Computed values

optB88-vdW gives a neutral iodine-site vacancy in LiPbOI (C2/m, No. 12) (24-atom supercell, referenced to the pure elements) (remark: doubtful: it includes the strain energy of another functional's geometry) a defect formation energy of 3.50 eV. DFT-PBEsol predicts that a neutral scandium-site vacancy (site 1 of 2) in Sc₂InAl₃N₆ (Amm2, No. 38) (24-atom supercell, referenced to the pure elements) (remark: doubtful: it includes the strain energy of another functional's geometry) has a defect formation energy of 9.34 eV. MACE-MPA-0+D3(BJ) (machine-learned potential) predicts that a neutral zirconium-site vacancy in Sr₂ZrTiO₆ (I4/m, No. 87) (40-atom supercell, referenced to the pure elements) has a defect formation energy of 15.13 eV. DFT-PBEsol predicts that a neutral Si vacancy (site 3 of 5) in Si5GeN8 (Pm) (28-atom cell, from the pure elements) has a defect formation energy of 11.82 eV. DFT-PBE predicts that neutral interstitial titanium in Ti₅Se₄ (I4/m, No. 87) (Ti-rich environment, 27 atoms per supercell) has a defect formation energy of 0.87 eV. MACE-MPA-0 (machine-learned potential) predicts that a neutral Se-on-Pb antisite (next to 2 S and 4 Se) in Pb2SSe (P4/mmm) (32-atom cell, from the pure elements) has a defect formation energy of 2.19 eV. PET-OMat-S (machine-learned potential) gives a neutral Ga interstitial in Li2GaAlGe2 (R3m) (24-atom cell, from the pure elements) a defect formation energy of 1.62 eV. PBE+D3(BJ) gives a neutral S vacancy (next to 3 In) in In3GaSe2S2 (P3m1) (32-atom cell, from the pure elements) a defect formation energy of 2.46 eV. PET-OMat-S (machine-learned potential) gives a neutral N vacancy in HfZrCN (P3m1) (36-atom cell, from the pure elements) a defect formation energy of 2.73 eV. rev-vdW-DF2 gives a neutral phosphorus-site vacancy in PtPBr (P3m1, No. 156) (27-atom supercell, referenced to the pure elements) a defect formation energy of 2.24 eV. PET-OMat-S (machine-learned potential) gives a neutral Pt vacancy in HfPtSe2Te2 (P3m1) (24-atom cell, from the pure elements) (remark: doubtful: it includes the strain energy of another functional's geometry) a defect formation energy of 2.78 eV. DFT (r2SCAN) gives neutral hydrogen in an interstitial position in Sn (Fm-3m, No. 225) (27-atom supercell, referenced to the pure elements) (remark: doubtful) a defect formation energy of 0.76 eV. optB88-vdW gives neutral antimony on the palladium site in pyrite-type PdSb₂ (Pd-rich environment, 24 atoms per supercell) (remark: doubtful: it includes the strain energy of another functional's geometry) a defect formation energy of 3.02 eV. WC gives a neutral bismuth-site vacancy (site 2 of 2) in ScBi₂FeO₆ (R3, No. 146) (30-atom supercell, referenced to the pure elements) (remark: not the ground state; doubtful: it includes the strain energy of another functional's geometry) a defect formation energy of 3.57 eV. DFT-PBEsol gives neutral interstitial oxygen in cuprite Cu₂O (O-rich environment, 24 atoms per supercell) a defect formation energy of 0.01 eV. PET-OMAD-S (machine-learned potential) predicts that a neutral nitrogen-site vacancy (site 5 of 6) in ordered W₀.₃₇₅Mo₀.₆₂₅N (Cm, No. 8) (32-atom supercell, referenced to the pure elements) has a defect formation energy of 2.18 eV. DFT-PBEsol gives a neutral Al vacancy in SrAlGeH (P3m1) (36-atom cell, from the pure elements) a defect formation energy of 2.70 eV. SevenNet-l3i5 (machine-learned potential) gives neutral interstitial barium in BaThBr₆ (Pmma, No. 51) (32-atom supercell, referenced to the pure elements) (remark: doubtful: it includes the strain energy of another functional's geometry) a defect formation energy of -1.09 eV. DFT (r2SCAN) predicts that a neutral H vacancy (next to 1 Ca, 1 H and 2 Mg) in CaMg3H8 (Immm) (24-atom cell, from the pure elements) has a defect formation energy of 1.39 eV. vdW-DF2 predicts that a neutral hafnium-site vacancy (site 2 of 2) in Hf₂ZrTiS₈ (P2/m, No. 10) (24-atom supercell, referenced to the pure elements) (remark: doubtful: it includes the strain energy of another functional's geometry) has a defect formation energy of 7.71 eV. DFT-PBE predicts that neutral silicon on the platinum site (site 3 of 3) in IrPt₃Si₄ (Pm, No. 6) (32-atom supercell, referenced to the pure elements) has a defect formation energy of 2.97 eV. DFT (r2SCAN) gives a neutral gallium-site vacancy in GaBSb₂ (R3m, No. 160) (28-atom supercell, referenced to the pure elements) (remark: doubtful: it includes the strain energy of another functional's geometry) a defect formation energy of 0.62 eV. DFT-PBEsol predicts that a neutral Si vacancy (site 3 of 4) in CGeSi14 (P-4m2) (32-atom cell, from the pure elements) has a defect formation energy of 2.80 eV. DFT (LDA) gives neutral gallium on the aluminum site (site 3 of 5) in GaAl₅N₆ (Cm, No. 8) (36-atom supercell, referenced to the pure elements) (remark: doubtful: it includes the strain energy of another functional's geometry) a defect formation energy of 1.81 eV. DFT-PBE predicts that neutral germanium on the silicon site (site 7 of 7) in ordered Si₀.₈₇₅Ge₀.₁₂₅ (Cm, No. 8) (Si-rich environment, 32 atoms per supercell) has a defect formation energy of -0.17 eV. SevenNet-l3i5 (machine-learned potential) gives neutral titanium on the yttrium site (next to 1 Ge, 4 Si and 4 Ti) in Y₂Ti₂GeSi (P4mm, No. 99) (24-atom supercell, referenced to the pure elements) a defect formation energy of 0.59 eV. DFT-PBEsol predicts that neutral copper in an interstitial position in Cs₂HgGeCl₆ (Amm2, No. 38) (30-atom supercell, referenced to the pure elements) has a defect formation energy of 1.56 eV. DFT (LDA) predicts that neutral lithium in an interstitial position in zinc-blende GeC (F-43m, No. 216) (C-rich environment, 32 atoms per supercell) (remark: doubtful: it includes the strain energy of another functional's geometry) has a defect formation energy of 1.67 eV. AM05 gives a neutral Si vacancy (site 2 of 3) in TaSi3C4 (P3m1) (32-atom cell, from the pure elements) (remark: doubtful: it includes the strain energy of another functional's geometry) a defect formation energy of 5.37 eV. SevenNet-0+D3(BJ) (machine-learned potential) predicts that a neutral gallium-site vacancy in InGaPAs (R3m, No. 160) (28-atom supercell, referenced to the pure elements) has a defect formation energy of 2.22 eV. DFT (LDA) predicts that a neutral Co vacancy in CoNiSi4 (Pmmn) (24-atom cell, from the pure elements) (remark: doubtful: it includes the strain energy of another functional's geometry) has a defect formation energy of 3.06 eV. DFT (LDA) predicts that a neutral hafnium-site vacancy (site 2 of 2) in Hf₂GeSiO₈ (I-4, No. 82) (24-atom supercell, referenced to the pure elements) (remark: doubtful: it includes the strain energy of another functional's geometry) has a defect formation energy of 18.63 eV.